Relaxed structures from a DFT study of the reaction O-GeCl3* + NH3 → O-GeCl2(NH2)* + HCl (co-reactant's ligand exchange; following O-H* + GeCl4 → O-GeCl3* + HCl; the grafted Ge is bonded to one O of the surface) on α-cristobalite SiO2(101) with 4.9 single silanols per nm²

They can include metastable forms, forms that only their symmetry keeps from distorting, and reference structures, such as a clean host or a free molecule. Many lattices were held, and may come from another functional. Learned potentials proposed many of the starting structures, and made any amorphous part.

A slab (3 Cl, 1 Ge, 18 H, 1 N, 64 O and 32 Si atoms), relaxed in r2SCAN+rVV10 with the first 40 atoms held:
119
Lattice="12.8567 0 0 -2.0524 12.6918 0 0 0 25" pbc="T T F"
H 7.08 2.814 6
H 3.353 5.987 6
H -0.375 9.16 6
H 8.755 12.333 6
H 1.73 0.184 6.474
H 10.859 3.357 6.474
H 7.132 6.53 6.474
H 3.405 9.703 6.474
O 5.86 1.102 7.332
O 2.133 4.275 7.332
O 11.262 7.448 7.332
O 7.535 10.621 7.332
Si 6.589 2.542 7.355
Si 2.862 5.715 7.355
Si -0.866 8.888 7.355
Si 8.264 12.061 7.355
Si 2.254 0.294 7.843
O 9.266 0.518 7.774
Si 11.383 3.467 7.843
O 5.539 3.691 7.774
Si 7.656 6.64 7.843
O 1.812 6.864 7.774
Si 3.929 9.813 7.843
O 10.942 10.037 7.774
O 0 2.816 7.898
O 9.129 5.989 7.898
O 5.402 9.162 7.898
O 1.675 12.335 7.898
Si 5.232 0.017 8.345
O 2.383 1.84 8.29
Si 1.505 3.19 8.345
O 11.512 5.013 8.29
Si 10.634 6.363 8.345
O 7.785 8.186 8.29
Si 6.907 9.536 8.345
O 4.058 11.358 8.29
O 7.806 2.577 8.414
O 4.078 5.75 8.414
O 0.351 8.923 8.414
O 9.48 12.096 8.414
Si 9.107 1.722 8.843
Si 10.776 11.236 8.85
O 10.409 2.676 8.866
Si 5.38 4.892 8.851
O 6.679 5.852 8.866
Si 1.649 8.066 8.852
O 2.955 9.019 8.868
O -0.773 12.188 8.868
O 5.256 0.635 9.842
O 1.544 3.82 9.829
O 10.67 7.015 9.82
O 6.915 10.168 9.833
O 8.91 1.136 10.332
O 5.211 4.297 10.342
O 10.538 10.638 10.329
O 1.446 7.499 10.352
O 9.242 5.324 11.213
O 1.794 11.633 11.247
Si 4.615 0.37 11.3
O 0.135 2.134 11.26
Si 0.913 3.552 11.288
Si 10.017 6.744 11.265
O 5.501 8.506 11.291
Si 6.285 9.922 11.294
O -0.124 4.746 11.628
O 8.986 7.931 11.629
O 3.602 1.565 11.683
O 5.275 11.128 11.666
Si 9.469 1.352 11.833
Si 11.081 10.813 11.844
Si 5.721 4.498 11.867
Si 1.946 7.658 11.882
O 10.922 0.687 12.017
O -0.31 10.146 11.968
O 7.199 3.888 12.096
O 3.423 7.04 12.075
O 9.608 2.913 12.213
O 5.827 6.067 12.237
O -1.611 12.373 12.218
Si 8.744 4.272 12.347
O 2.062 9.212 12.333
Si 1.198 10.587 12.331
O 5.78 0.372 12.431
Si 12.462 1.055 12.352
O 2.085 3.584 12.399
O 11.182 6.75 12.388
Si 4.961 7.42 12.371
O 7.463 9.945 12.402
O 8.42 0.609 12.815
Si 3.401 2.73 12.8
O 4.691 3.712 12.826
Si -0.364 5.878 12.76
O 0.92 6.86 12.843
Si 8.773 9.068 12.765
O 10.058 10.044 12.833
Si 5.104 12.299 12.77
O -0.223 1.706 13.829
O 8.962 4.936 13.819
O 1.34 11.316 13.763
O 5.075 8.035 13.876
H 9.869 4.899 14.159
O -0.731 5.179 14.185
H 5.973 8.148 14.217
O 8.409 8.385 14.196
O 3.097 2.132 14.27
O 4.957 11.678 14.279
H 0.371 1.234 14.431
H -0.283 4.354 14.404
H 8.84 7.551 14.414
H 3.68 1.474 14.661
H 2.908 9.131 14.716
H 5.767 11.701 14.798
H 3.623 10.573 15.063
N 2.901 9.91 15.373
Ge 1.03 10.851 15.444
Cl -0.98 11.835 15.536
Cl 0.239 8.889 15.935
H 3.156 9.545 16.287
Cl 1.945 12.221 16.861

A slab (3 Cl, 1 Ge, 18 H, 1 N, 64 O and 32 Si atoms), relaxed in r2SCAN+rVV10 with the first 40 atoms held:
119
Lattice="12.8567 0 0 -2.0524 12.6918 0 0 0 25" pbc="T T F"
H 7.08 2.814 6
H 3.353 5.987 6
H -0.375 9.16 6
H 8.755 12.333 6
H 1.73 0.184 6.474
H 10.859 3.357 6.474
H 7.132 6.53 6.474
H 3.405 9.703 6.474
O 5.86 1.102 7.332
O 2.133 4.275 7.332
O 11.262 7.448 7.332
O 7.535 10.621 7.332
Si 6.589 2.542 7.355
Si 2.862 5.715 7.355
Si -0.866 8.888 7.355
Si 8.264 12.061 7.355
Si 2.254 0.294 7.843
O 9.266 0.518 7.774
Si 11.383 3.467 7.843
O 5.539 3.691 7.774
Si 7.656 6.64 7.843
O 1.812 6.864 7.774
Si 3.929 9.813 7.843
O 10.942 10.037 7.774
O 0 2.816 7.898
O 9.129 5.989 7.898
O 5.402 9.162 7.898
O 1.675 12.335 7.898
Si 5.232 0.017 8.345
O 2.383 1.84 8.29
Si 1.505 3.19 8.345
O 11.512 5.013 8.29
Si 10.634 6.363 8.345
O 7.785 8.186 8.29
Si 6.907 9.536 8.345
O 4.058 11.358 8.29
O 7.806 2.577 8.414
O 4.078 5.75 8.414
O 0.351 8.923 8.414
O 9.48 12.096 8.414
Si 9.11 1.721 8.849
Si 1.65 8.066 8.85
Si 10.775 11.237 8.85
O 10.41 2.678 8.865
Si 5.379 4.892 8.851
O 6.679 5.851 8.865
O 2.954 9.021 8.87
O -0.771 12.185 8.87
O 5.241 0.629 9.84
O 1.546 3.825 9.826
O 10.687 7.012 9.817
O 6.893 10.177 9.834
O 8.947 1.142 10.347
O 5.202 4.299 10.343
O 1.449 7.484 10.344
O 10.522 10.655 10.335
O 0.205 2.057 11.221
O 9.267 5.291 11.187
Si 4.637 0.374 11.314
Si 0.917 3.511 11.275
Si 10.037 6.714 11.257
O 5.536 8.481 11.293
Si 6.305 9.908 11.313
O 1.824 11.631 11.316
O -0.158 4.663 11.637
O 8.999 7.893 11.616
O 3.61 1.561 11.688
Si 11.087 10.785 11.845
O 5.279 11.073 11.761
Si 9.483 1.347 11.863
Si 5.729 4.484 11.864
Si 1.96 7.614 11.871
O -0.295 10.129 11.908
O 3.446 7.013 12.047
O 10.95 0.71 12.073
O 7.207 3.868 12.062
O 5.851 6.049 12.248
O 9.613 2.908 12.254
Si 8.744 4.265 12.335
O 2.065 9.167 12.336
Si 1.203 10.541 12.333
O -1.607 12.33 12.286
O 5.833 0.408 12.396
Si 12.501 1.04 12.361
O 2.081 3.563 12.394
O 11.206 6.718 12.375
Si 4.978 7.398 12.362
O 7.513 9.923 12.384
O 8.441 0.585 12.824
Si 3.409 2.73 12.801
O 4.696 3.708 12.83
Si -0.358 5.822 12.752
O 0.949 6.776 12.811
Si 8.797 9.02 12.763
O 10.098 9.982 12.841
Si 5.116 12.291 12.822
O -0.151 1.734 13.821
O 8.933 4.986 13.787
O 1.27 11.185 13.826
O 5.068 8.013 13.872
H 0.731 1.652 14.21
H 9.818 4.912 14.174
O -0.723 5.152 14.19
H 5.959 8.159 14.22
O 8.437 8.305 14.178
O 3.076 2.122 14.264
H 8.738 7.396 14.299
H -0.335 4.291 14.385
O 4.969 11.809 14.366
H 4.336 11.095 14.663
H 3.815 1.774 14.79
H 3.547 9.078 14.882
H 6.426 0.435 15.235
Ge 1.53 10.355 15.344
N 3.3 9.912 15.419
Cl 0.177 8.716 15.461
Cl 5.881 1.487 15.839
H 3.608 9.772 16.377
Cl 1.124 11.727 16.896

A slab (3 Cl, 1 Ge, 18 H, 1 N, 64 O and 32 Si atoms), relaxed in r2SCAN+rVV10 with the first 40 atoms held:
119
Lattice="12.8567 0 0 -2.0524 12.6918 0 0 0 25" pbc="T T F"
H 7.08 2.814 6
H 3.353 5.987 6
H -0.375 9.16 6
H 8.755 12.333 6
H 1.73 0.184 6.474
H 10.859 3.357 6.474
H 7.132 6.53 6.474
H 3.405 9.703 6.474
O 5.86 1.102 7.332
O 2.133 4.275 7.332
O 11.262 7.448 7.332
O 7.535 10.621 7.332
Si 6.589 2.542 7.355
Si 2.862 5.715 7.355
Si -0.866 8.888 7.355
Si 8.264 12.061 7.355
Si 2.254 0.294 7.843
O 9.266 0.518 7.774
Si 11.383 3.467 7.843
O 5.539 3.691 7.774
Si 7.656 6.64 7.843
O 1.812 6.864 7.774
Si 3.929 9.813 7.843
O 10.942 10.037 7.774
O 0 2.816 7.898
O 9.129 5.989 7.898
O 5.402 9.162 7.898
O 1.675 12.335 7.898
Si 5.232 0.017 8.345
O 2.383 1.84 8.29
Si 1.505 3.19 8.345
O 11.512 5.013 8.29
Si 10.634 6.363 8.345
O 7.785 8.186 8.29
Si 6.907 9.536 8.345
O 4.058 11.358 8.29
O 7.806 2.577 8.414
O 4.078 5.75 8.414
O 0.351 8.923 8.414
O 9.48 12.096 8.414
Si 1.649 8.066 8.848
Si 10.774 11.241 8.837
Si 9.107 1.717 8.857
O 10.408 2.676 8.864
Si 5.378 4.892 8.858
O 6.681 5.847 8.866
O 2.954 9.019 8.87
O -0.771 12.185 8.871
O 5.267 0.655 9.831
O 1.549 3.834 9.821
O 10.658 7.003 9.828
O 6.958 10.153 9.833
O 1.431 7.495 10.347
O 10.505 10.653 10.316
O 8.946 1.132 10.355
O 5.178 4.336 10.362
O 0.148 2.126 11.23
O 1.842 11.644 11.24
Si 4.657 0.386 11.299
Si 0.917 3.549 11.271
O 9.275 5.311 11.271
Si 10.03 6.74 11.289
O 5.545 8.494 11.301
Si 6.346 9.903 11.301
O -0.108 4.748 11.628
O 5.333 11.11 11.636
O 3.616 1.558 11.68
O 9.011 7.931 11.667
Si -1.75 10.835 11.796
Si 9.456 1.33 11.884
Si 5.695 4.507 11.892
Si 1.972 7.663 11.86
O -0.285 10.154 11.857
O 3.443 7.041 12.013
O 10.936 0.716 12.104
O 7.174 3.887 12.055
O -1.585 12.384 12.212
O 9.567 2.894 12.264
O 5.8 6.059 12.33
O 2.072 9.217 12.312
Si 1.214 10.588 12.281
O 5.83 0.39 12.408
Si 12.487 1.073 12.359
O 2.084 3.578 12.384
Si 8.709 4.259 12.377
O 11.226 6.77 12.385
Si 4.969 7.44 12.396
O 7.529 9.924 12.406
O 8.421 0.546 12.845
Si 3.392 2.715 12.798
Si -0.336 5.88 12.755
Si 8.849 9.078 12.806
O 10.157 10.046 12.844
Si 5.105 12.227 12.786
O 4.679 3.692 12.851
O 0.935 6.896 12.853
O 1.215 11.29 13.736
O -0.131 1.725 13.829
O 8.823 4.907 13.859
O 5.146 8.039 13.89
H 4.921 8.962 14.073
H 0.774 1.681 14.176
O 2.989 2.091 14.238
H 9.708 5.018 14.227
O -0.667 5.216 14.201
O 4.893 11.417 14.172
H 0.251 8.5 14.265
O 8.773 8.469 14.3
H -0.3 4.346 14.394
H -1.063 9.508 14.361
H 8.048 7.869 14.507
H 3.564 1.459 14.699
N -0.219 9.196 14.848
H 4.296 11.784 14.843
Ge 1.083 10.796 15.418
H -0.52 8.724 15.699
Cl 2.465 12.498 16.046
Cl 2.393 9.253 16.163
Cl -0.591 11.553 16.538

A slab (3 Cl, 1 Ge, 18 H, 1 N, 64 O and 32 Si atoms), relaxed in r2SCAN+rVV10 with the first 40 atoms held:
119
Lattice="12.8567 0 0 -2.0524 12.6918 0 0 0 25" pbc="T T F"
H 7.08 2.814 6
H 3.353 5.987 6
H -0.375 9.16 6
H 8.755 12.333 6
H 1.73 0.184 6.474
H 10.859 3.357 6.474
H 7.132 6.53 6.474
H 3.405 9.703 6.474
O 5.86 1.102 7.332
O 2.133 4.275 7.332
O 11.262 7.448 7.332
O 7.535 10.621 7.332
Si 6.589 2.542 7.355
Si 2.862 5.715 7.355
Si -0.866 8.888 7.355
Si 8.264 12.061 7.355
Si 2.254 0.294 7.843
O 9.266 0.518 7.774
Si 11.383 3.467 7.843
O 5.539 3.691 7.774
Si 7.656 6.64 7.843
O 1.812 6.864 7.774
Si 3.929 9.813 7.843
O 10.942 10.037 7.774
O 0 2.816 7.898
O 9.129 5.989 7.898
O 5.402 9.162 7.898
O 1.675 12.335 7.898
Si 5.232 0.017 8.345
O 2.383 1.84 8.29
Si 1.505 3.19 8.345
O 11.512 5.013 8.29
Si 10.634 6.363 8.345
O 7.785 8.186 8.29
Si 6.907 9.536 8.345
O 4.058 11.358 8.29
O 7.806 2.577 8.414
O 4.078 5.75 8.414
O 0.351 8.923 8.414
O 9.48 12.096 8.414
Si 10.776 11.238 8.846
Si 9.106 1.719 8.851
O 10.411 2.672 8.866
Si 5.38 4.895 8.854
O 6.683 5.849 8.866
Si 1.646 8.065 8.851
O 2.956 9.014 8.869
O -0.775 12.192 8.868
O 5.262 0.65 9.835
O 1.534 3.803 9.837
O 10.672 7.015 9.818
O 6.95 10.148 9.838
O 8.916 1.143 10.348
O 1.409 7.484 10.339
O 10.531 10.653 10.325
O 5.203 4.346 10.366
O 9.315 5.265 11.208
O 1.837 11.608 11.213
Si 4.64 0.349 11.295
O 0.143 2.115 11.311
Si 0.913 3.539 11.298
Si 10.035 6.716 11.264
O 5.536 8.46 11.271
Si 6.336 9.87 11.3
O 8.968 7.864 11.639
O 3.606 1.531 11.689
O -0.121 4.723 11.654
O 5.305 11.064 11.652
Si 11.093 10.787 11.834
Si 9.442 1.316 11.869
Si 5.719 4.517 11.893
Si 1.94 7.642 11.859
O -0.283 10.157 11.898
O 3.414 6.991 11.977
O 10.909 0.664 12.053
O 7.204 3.923 12.085
O 9.573 2.871 12.289
O 2.079 9.193 12.293
Si 1.224 10.566 12.301
O -1.624 12.34 12.276
O 5.821 0.363 12.406
Si 12.451 1.023 12.369
O 2.098 3.559 12.399
Si 8.755 4.263 12.358
O 5.781 6.064 12.366
O 11.209 6.753 12.374
Si 4.92 7.433 12.354
O 7.494 9.87 12.422
O 8.407 0.538 12.834
Si 3.423 2.713 12.783
O 4.713 3.676 12.837
Si -0.353 5.877 12.77
O 0.946 6.834 12.845
Si 8.815 9 12.795
O 10.079 10.006 12.807
Si 5.101 12.212 12.769
O 1.382 11.342 13.707
O -0.164 1.691 13.846
O 8.94 4.976 13.812
O 5.003 8.232 13.776
H 9.845 5.004 14.158
O -0.739 5.19 14.196
O 4.881 11.536 14.238
O 3.245 2.111 14.289
H 8.555 7.366 14.287
O 8.665 8.323 14.252
H 5.006 10.579 14.292
H -0.289 4.37 14.428
H 2.361 1.788 14.51
H 12.62 1.092 14.598
H 4.654 7.808 14.565
H 4.255 0.717 15.164
Cl -0.437 9.504 15.203
H 3.383 12.218 15.24
Ge 1.082 11.088 15.434
N 2.509 12.561 15.657
Cl -0.332 12.539 16.321
H 4.72 0.087 16.636
Cl 2.44 9.836 16.611

A slab (3 Cl, 1 Ge, 18 H, 1 N, 64 O and 32 Si atoms), relaxed in r2SCAN+rVV10 with the first 40 atoms held:
119
Lattice="12.8567 0 0 -2.0524 12.6918 0 0 0 25" pbc="T T F"
H 7.08 2.814 6
H 3.353 5.987 6
H -0.375 9.16 6
H 8.755 12.333 6
H 1.73 0.184 6.474
H 10.859 3.357 6.474
H 7.132 6.53 6.474
H 3.405 9.703 6.474
O 5.86 1.102 7.332
O 2.133 4.275 7.332
O 11.262 7.448 7.332
O 7.535 10.621 7.332
Si 6.589 2.542 7.355
Si 2.862 5.715 7.355
Si -0.866 8.888 7.355
Si 8.264 12.061 7.355
Si 2.254 0.294 7.843
O 9.266 0.518 7.774
Si 11.383 3.467 7.843
O 5.539 3.691 7.774
Si 7.656 6.64 7.843
O 1.812 6.864 7.774
Si 3.929 9.813 7.843
O 10.942 10.037 7.774
O 0 2.816 7.898
O 9.129 5.989 7.898
O 5.402 9.162 7.898
O 1.675 12.335 7.898
Si 5.232 0.017 8.345
O 2.383 1.84 8.29
Si 1.505 3.19 8.345
O 11.512 5.013 8.29
Si 10.634 6.363 8.345
O 7.785 8.186 8.29
Si 6.907 9.536 8.345
O 4.058 11.358 8.29
O 7.806 2.577 8.414
O 4.078 5.75 8.414
O 0.351 8.923 8.414
O 9.48 12.096 8.414
Si 9.107 1.722 8.843
O 10.409 2.675 8.866
Si 5.38 4.892 8.851
O 6.679 5.852 8.865
Si 1.649 8.066 8.851
O 2.955 9.019 8.869
Si 10.776 11.236 8.851
O -0.774 12.188 8.868
O 5.257 0.635 9.842
O 1.543 3.819 9.83
O 10.674 7.017 9.818
O 6.914 10.17 9.832
O 8.909 1.14 10.334
O 5.212 4.297 10.342
O 10.542 10.638 10.331
O 1.444 7.496 10.35
O 9.254 5.317 11.206
Si 4.62 0.368 11.302
O 0.146 2.126 11.266
Si 0.918 3.548 11.291
Si 10.023 6.74 11.262
O 5.509 8.502 11.291
Si 6.29 9.92 11.296
O 1.801 11.63 11.251
O -0.122 4.737 11.635
O 8.986 7.922 11.626
O 3.606 1.561 11.686
O 5.278 11.122 11.673
Si 9.473 1.351 11.835
Si 11.084 10.807 11.848
Si 5.725 4.496 11.867
Si 1.949 7.653 11.878
O 10.926 0.686 12.009
O -0.304 10.144 11.968
O 7.205 3.889 12.092
O 3.427 7.034 12.063
O 9.612 2.911 12.222
O 5.832 6.065 12.239
O -1.612 12.366 12.229
Si 8.749 4.272 12.344
O 2.067 9.207 12.331
Si 1.205 10.582 12.333
O 5.789 0.372 12.429
Si 12.464 1.05 12.355
O 2.093 3.584 12.399
O 11.189 6.748 12.384
Si 4.962 7.416 12.368
O 7.473 9.943 12.398
O 8.427 0.604 12.817
Si 3.407 2.728 12.802
O 4.697 3.708 12.826
Si -0.36 5.874 12.762
O 0.926 6.854 12.842
Si 8.777 9.057 12.764
O 10.065 10.03 12.834
Si 5.11 12.296 12.774
O -0.229 1.699 13.834
O 8.964 4.948 13.811
O 1.35 11.305 13.768
O 5.065 8.031 13.874
H 9.87 4.91 14.155
O -0.731 5.184 14.19
H 5.96 8.161 14.216
O 8.41 8.366 14.191
O 3.102 2.132 14.273
O 4.966 11.675 14.283
H 0.365 1.23 14.438
H -0.287 4.356 14.411
H 8.798 7.504 14.378
H 3.676 1.464 14.658
H 2.928 9.117 14.71
H 5.753 11.765 14.828
H 3.641 10.56 15.06
N 2.92 9.895 15.368
Ge 1.052 10.833 15.449
Cl -0.955 11.824 15.556
Cl 0.261 8.871 15.94
H 3.177 9.529 16.28
Cl 1.978 12.205 16.861

A slab (3 Cl, 1 Ge, 18 H, 1 N, 64 O and 32 Si atoms), relaxed in r2SCAN+rVV10 with the first 40 atoms held:
119
Lattice="12.8567 0 0 -2.0524 12.6918 0 0 0 25" pbc="T T F"
H 7.08 2.814 6
H 3.353 5.987 6
H -0.375 9.16 6
H 8.755 12.333 6
H 1.73 0.184 6.474
H 10.859 3.357 6.474
H 7.132 6.53 6.474
H 3.405 9.703 6.474
O 5.86 1.102 7.332
O 2.133 4.275 7.332
O 11.262 7.448 7.332
O 7.535 10.621 7.332
Si 6.589 2.542 7.355
Si 2.862 5.715 7.355
Si -0.866 8.888 7.355
Si 8.264 12.061 7.355
Si 2.254 0.294 7.843
O 9.266 0.518 7.774
Si 11.383 3.467 7.843
O 5.539 3.691 7.774
Si 7.656 6.64 7.843
O 1.812 6.864 7.774
Si 3.929 9.813 7.843
O 10.942 10.037 7.774
O 0 2.816 7.898
O 9.129 5.989 7.898
O 5.402 9.162 7.898
O 1.675 12.335 7.898
Si 5.232 0.017 8.345
O 2.383 1.84 8.29
Si 1.505 3.19 8.345
O 11.512 5.013 8.29
Si 10.634 6.363 8.345
O 7.785 8.186 8.29
Si 6.907 9.536 8.345
O 4.058 11.358 8.29
O 7.806 2.577 8.414
O 4.078 5.75 8.414
O 0.351 8.923 8.414
O 9.48 12.096 8.414
Si 9.106 1.718 8.85
Si 10.775 11.238 8.847
O 10.41 2.673 8.868
Si 5.382 4.894 8.851
O 6.682 5.85 8.866
Si 1.651 8.066 8.856
O 2.955 9.021 8.866
O -0.775 12.191 8.869
O 5.251 0.651 9.835
O 1.521 3.8 9.84
O 10.666 7.008 9.823
O 6.938 10.186 9.819
O 8.909 1.129 10.34
O 10.524 10.653 10.326
O 5.211 4.323 10.354
O 1.468 7.495 10.358
O 9.288 5.283 11.23
O 5.505 8.478 11.197
O 1.776 11.66 11.234
Si 4.612 0.384 11.295
O 0.109 2.143 11.332
Si 0.89 3.562 11.302
Si 10.019 6.728 11.27
Si 6.28 9.899 11.257
O -0.129 4.765 11.644
O 8.96 7.893 11.627
O 5.245 11.084 11.622
O 3.603 1.592 11.674
Si 11.068 10.796 11.842
Si 9.427 1.307 11.863
Si 5.729 4.529 11.876
Si 1.961 7.689 11.892
O -0.312 10.162 11.929
O 10.892 0.655 12.058
O 7.199 3.909 12.103
O 3.439 7.077 12.108
O 9.569 2.864 12.263
O 5.831 6.09 12.275
O 2.068 9.249 12.298
Si 1.19 10.605 12.323
O -1.644 12.35 12.273
O 5.789 0.388 12.41
Si 12.429 1.034 12.38
O 2.073 3.591 12.406
Si 8.751 4.254 12.368
O 11.185 6.775 12.39
Si 4.983 7.462 12.356
O 7.439 9.911 12.383
O 8.381 0.533 12.824
Si 3.414 2.765 12.778
O 4.694 3.74 12.833
Si -0.356 5.915 12.767
O 0.933 6.882 12.843
Si 8.75 9.042 12.754
O 10.037 10.015 12.808
Si 5.064 12.222 12.757
O 1.344 11.371 13.735
O 8.968 4.922 13.836
O 5.188 8.191 13.802
O -0.186 1.682 13.862
H 9.876 4.903 14.172
O -0.732 5.229 14.198
H 6.082 8.142 14.172
O 8.38 8.373 14.19
O 4.847 11.532 14.221
O 3.25 2.153 14.281
H 4.893 10.566 14.259
H 2.369 1.835 14.518
H -0.212 4.471 14.482
H 8.866 7.589 14.464
H 12.681 1.062 14.601
H 4.248 0.774 15.15
Cl -0.573 9.645 15.229
H 3.337 12.243 15.248
Ge 1.002 11.183 15.462
N 2.472 12.617 15.658
Cl 1.665 0.006 16.288
H 4.69 0.155 16.633
Cl 2.249 9.95 16.751

A slab (2 Cl, 1 Ge, 17 H, 1 N, 64 O and 32 Si atoms), relaxed in r2SCAN+rVV10 with the first 40 atoms held:
117
Lattice="12.8567 0 0 -2.0524 12.6918 0 0 0 25" pbc="T T F"
H 7.08 2.814 6
H 3.353 5.987 6
H -0.375 9.16 6
H 8.755 12.333 6
H 1.73 0.184 6.474
H 10.859 3.357 6.474
H 7.132 6.53 6.474
H 3.405 9.703 6.474
O 5.86 1.102 7.332
O 2.133 4.275 7.332
O 11.262 7.448 7.332
O 7.535 10.621 7.332
Si 6.589 2.542 7.355
Si 2.862 5.715 7.355
Si -0.866 8.888 7.355
Si 8.264 12.061 7.355
Si 2.254 0.294 7.843
O 9.266 0.518 7.774
Si 11.383 3.467 7.843
O 5.539 3.691 7.774
Si 7.656 6.64 7.843
O 1.812 6.864 7.774
Si 3.929 9.813 7.843
O 10.942 10.037 7.774
O 0 2.816 7.898
O 9.129 5.989 7.898
O 5.402 9.162 7.898
O 1.675 12.335 7.898
Si 5.232 0.017 8.345
O 2.383 1.84 8.29
Si 1.505 3.19 8.345
O 11.512 5.013 8.29
Si 10.634 6.363 8.345
O 7.785 8.186 8.29
Si 6.907 9.536 8.345
O 4.058 11.358 8.29
O 7.806 2.577 8.414
O 4.078 5.75 8.414
O 0.351 8.923 8.414
O 9.48 12.096 8.414
Si 10.774 11.237 8.849
Si 9.108 1.72 8.852
O 10.409 2.677 8.865
Si 5.379 4.893 8.854
O 6.681 5.848 8.865
Si 1.651 8.065 8.856
O 2.954 9.021 8.867
O -0.773 12.185 8.869
O 5.246 0.646 9.835
O 1.536 3.823 9.826
O 10.673 7.009 9.82
O 6.928 10.179 9.824
O 10.508 10.66 10.332
O 8.937 1.146 10.353
O 5.192 4.322 10.355
O 1.464 7.5 10.36
O 0.128 2.112 11.239
O 9.23 5.309 11.203
O 5.494 8.486 11.225
O 1.763 11.656 11.236
Si 4.598 0.387 11.291
Si 0.884 3.546 11.272
Si 10.003 6.732 11.255
Si 6.275 9.905 11.268
O -0.155 4.737 11.61
O 8.967 7.92 11.597
O 5.249 11.096 11.635
O 3.587 1.587 11.667
Si 9.425 1.352 11.885
Si 5.678 4.52 11.89
Si 1.933 7.685 11.901
O -0.345 10.163 11.949
Si 11.04 10.818 11.85
O 10.895 0.738 12.136
O 7.157 3.916 12.12
O 3.414 7.094 12.136
O 9.537 2.914 12.278
O 5.789 6.083 12.285
O 2.026 9.246 12.32
Si 1.16 10.606 12.314
O -1.66 12.369 12.271
O 5.771 0.388 12.407
Si 12.452 1.079 12.381
O 2.043 3.582 12.396
Si 8.703 4.293 12.36
O 11.161 6.745 12.385
Si 4.962 7.466 12.377
O 7.441 9.922 12.388
Si -0.381 5.872 12.746
Si 8.747 9.039 12.749
O 8.365 0.57 12.822
Si 3.364 2.733 12.8
O 4.646 3.724 12.842
O 0.893 6.866 12.833
O 10.03 10.023 12.835
Si 5.06 12.245 12.76
O 1.216 11.365 13.736
O -0.162 1.761 13.841
O 8.927 5.011 13.81
O 5.181 8.18 13.828
H 0.745 1.713 14.182
O 3.011 2.103 14.244
H 9.832 4.964 14.153
O -0.743 5.161 14.167
H 6.088 8.161 14.167
O 8.393 8.307 14.16
O 4.842 11.585 14.234
H -0.356 4.294 14.337
H 8.708 7.402 14.275
H 4.878 10.623 14.309
H 3.635 1.501 14.715
H 5.518 0.079 15.399
Ge 1.576 11.369 15.431
N 4.556 0.22 15.71
Cl 2.578 9.556 15.922
Cl -0.25 11.499 16.502
H 4.567 0.478 16.692

A slab (2 Cl, 1 Ge, 17 H, 1 N, 64 O and 32 Si atoms), relaxed in r2SCAN+rVV10 with the first 40 atoms held:
117
Lattice="12.8567 0 0 -2.0524 12.6918 0 0 0 25" pbc="T T F"
H 7.08 2.814 6
H 3.353 5.987 6
H -0.375 9.16 6
H 8.755 12.333 6
H 1.73 0.184 6.474
H 10.859 3.357 6.474
H 7.132 6.53 6.474
H 3.405 9.703 6.474
O 5.86 1.102 7.332
O 2.133 4.275 7.332
O 11.262 7.448 7.332
O 7.535 10.621 7.332
Si 6.589 2.542 7.355
Si 2.862 5.715 7.355
Si -0.866 8.888 7.355
Si 8.264 12.061 7.355
Si 2.254 0.294 7.843
O 9.266 0.518 7.774
Si 11.383 3.467 7.843
O 5.539 3.691 7.774
Si 7.656 6.64 7.843
O 1.812 6.864 7.774
Si 3.929 9.813 7.843
O 10.942 10.037 7.774
O 0 2.816 7.898
O 9.129 5.989 7.898
O 5.402 9.162 7.898
O 1.675 12.335 7.898
Si 5.232 0.017 8.345
O 2.383 1.84 8.29
Si 1.505 3.19 8.345
O 11.512 5.013 8.29
Si 10.634 6.363 8.345
O 7.785 8.186 8.29
Si 6.907 9.536 8.345
O 4.058 11.358 8.29
O 7.806 2.577 8.414
O 4.078 5.75 8.414
O 0.351 8.923 8.414
O 9.48 12.096 8.414
Si 10.774 11.238 8.85
Si 9.11 1.721 8.851
O 10.41 2.678 8.863
Si 5.379 4.892 8.852
O 6.679 5.85 8.866
Si 1.65 8.066 8.85
O 2.955 9.019 8.87
O -0.771 12.185 8.869
O 5.261 0.624 9.844
O 1.541 3.834 9.821
O 10.684 7.014 9.817
O 6.9 10.164 9.835
O 8.947 1.149 10.348
O 5.192 4.303 10.346
O 1.44 7.494 10.349
O 10.516 10.665 10.337
O 0.175 2.083 11.217
O 9.22 5.325 11.184
Si 10.01 6.737 11.25
Si 4.638 0.365 11.31
Si 0.896 3.533 11.263
O 5.489 8.517 11.314
Si 6.28 9.936 11.308
O 1.796 11.635 11.277
O -0.168 4.696 11.617
O 8.986 7.931 11.596
O 3.605 1.56 11.659
O 5.283 11.142 11.692
Si 9.452 1.373 11.873
Si 5.696 4.502 11.873
Si 1.927 7.635 11.883
O -0.325 10.155 11.933
Si 11.058 10.812 11.853
O 10.92 0.745 12.108
O 7.175 3.897 12.096
O 3.408 7.031 12.078
O 9.586 2.942 12.242
Si 8.716 4.296 12.338
O 5.804 6.069 12.251
O 2.03 9.189 12.346
Si 1.181 10.569 12.32
O -1.636 12.36 12.287
O 5.783 0.377 12.446
Si 12.474 1.072 12.367
O 2.066 3.583 12.378
O 11.169 6.725 12.38
Si 4.941 7.426 12.38
O 7.476 9.933 12.395
Si -0.388 5.837 12.748
O 8.393 0.634 12.825
Si 3.381 2.724 12.765
O 4.664 3.707 12.833
O 0.903 6.812 12.823
Si 8.77 9.04 12.759
O 10.06 10.016 12.844
Si 5.105 12.286 12.844
O -0.15 1.782 13.818
O 8.921 5.018 13.789
O 1.275 11.255 13.795
O 5.032 8.026 13.894
H 0.755 1.739 14.163
O 3 2.085 14.214
H 9.815 4.955 14.157
O -0.744 5.133 14.172
H 8.688 7.371 14.244
H 5.916 8.252 14.216
O 8.432 8.299 14.167
H -0.41 4.238 14.313
O 5.058 11.707 14.335
H 3.547 1.378 14.57
H 4.364 11.096 14.668
H 3.448 9.084 14.887
Ge 1.502 10.467 15.343
N 3.225 9.909 15.445
Cl 0.004 8.973 15.56
H 3.522 9.741 16.401
Cl 1.238 11.999 16.788
